{"compound": "cubic lithium fluoride LiF", "space_group": "Fm-3m", "system": "(211) cleavage, stepped fracture surface, lateral cell size 5.64 Å by 6.91 Å", "method": "r2SCAN meta-GGA", "remark": "not checked against measurements; the clean faces are a reconstruction, which may need heat to form", "relaxed work of separation (both faces together, for the lowest structure found in r2SCAN) [J/m²]": 1.711}
{"compound": "tetragonal SiO2", "space_group": "P4_2/mnm", "system": "(001) cleavage, rutile structure, stepped cleavage, 5.92 Å × 5.92 Å surface cell", "method": "PBEsol on rescaled r2SCAN geometries", "remark": "not checked against measurements; may depend on the slab's thickness", "relaxed work of separation (both faces together, for the lowest structure found in r2SCAN) [J/m²]": 4.31}
{"compound": "tetragonal Cu-Al compound CuAl2", "space_group": "I4/mcm", "system": "(001) cleavage, C16, cleavage between layers spaced 1.20 Å, outer layer Cu on one face and Al on the other", "method": "r2SCAN+rVV10 on r2SCAN geometries", "remark": "not checked against measurements", "relaxed work of separation (both faces together, in the 1×1 cell) [J/m²]": 3.25, "rigid work of separation (both faces together, unrelaxed) [J/m²]": 3.57, "peak traction (in rigid separation, estimated at r2SCAN's peak opening) [GPa]": 19.7}
{"compound": "cubic Cu", "space_group": "Fm-3m", "system": "(111) cleavage through a layer of substitutional Mn on Cu sites, 18.09 Mn atoms/nm² (1 per primitive in-plane cell), charge-neutral supercell, cleaved between atomic layers 2.06 Å apart", "method": "RPBE on rescaled r2SCAN geometries", "remark": "not checked against measurements", "relaxed work of separation (both faces together) [J/m²]": 2.82}
{"compound": "Rh", "space_group": "Fm-3m", "system": "cleavage through a sheet of V on Rh sites in the (111) plane, 4.0 V per nm² or 1 per 4 primitive cells of the plane, neutral cell, cut between atomic planes 2.19 Å apart", "method": "PBEsol on rescaled r2SCAN geometries", "remark": "not checked against measurements; may be of another magnetic state", "relaxed work of separation (both faces together) [J/m²]": 5.18}
{"compound": "tetragonal ruthenium oxide RuO2", "space_group": "P4_2/mnm", "system": "(001) cleavage, structure type: rutile, bulk interlayer distance at the cut: 1.55 Å, termination: Ru + O on each side", "method": "r2SCAN meta-GGA", "remark": "not checked against measurements", "relaxed work of separation (both faces together, in the 1×1 cell) [J/m²]": 3.98}
{"compound": "cubic Pt-Ti compound Pt3Ti", "space_group": "Pm-3m", "system": "(111) cleavage, L1₂, split between two mixed Pt+Ti planes spaced 2.26 Å apart", "method": "r2SCAN+rVV10 on r2SCAN geometries", "remark": "not checked against measurements", "relaxed work of separation (both faces together, in the 1×1 cell) [J/m²]": 4.40, "rigid work of separation (both faces together, unrelaxed) [J/m²]": 4.72, "peak traction (in rigid separation, estimated at r2SCAN's peak opening) [GPa]": 32.8}
{"compound": "cubic magnesium oxide MgO", "space_group": "Fm-3m", "system": "(210) cleavage, stepped fracture surface, lateral cell size 4.20 Å by 9.38 Å", "method": "r2SCAN+rVV10 on r2SCAN geometries", "remark": "not checked against measurements", "relaxed work of separation (both faces together, for the lowest structure found in r2SCAN) [J/m²]": 3.66}
{"compound": "tetragonal Cu-Au compound CuAu", "space_group": "P4/mmm", "system": "(001) cleavage, L1_0 structure, cleaved between layers 1.79 Å apart into Cu- and Au-terminated surfaces", "method": "RPBE on rescaled r2SCAN geometries", "remark": "not checked against measurements", "relaxed work of separation (both faces together, in the 1×1 cell) [J/m²]": 1.936, "rigid work of separation (both faces together, unrelaxed) [J/m²]": 1.97, "peak traction (in rigid separation, estimated at r2SCAN's peak opening) [GPa]": 14.6}
{"compound": "Ru", "space_group": "P63/mmc", "system": "cleavage through a sheet of interstitial H in the (0001) plane, 7.9 H per nm² or 1 per 2 primitive cells of the plane, neutral cell, cut between atomic planes 2.13 Å apart", "method": "RPBE on rescaled r2SCAN geometries", "remark": "not checked against measurements", "relaxed work of separation (both faces together) [J/m²]": 3.74}
{"compound": "Ir", "space_group": "Fm-3m", "system": "cleavage through a sheet of Pt on Ir sites in the (111) plane, 3.91 Pt per nm² or 1 per 4 primitive cells of the plane, neutral cell, cut between atomic planes 2.22 Å apart", "method": "RPBE on rescaled r2SCAN geometries", "remark": "not checked against measurements", "relaxed work of separation (both faces together) [J/m²]": 3.81}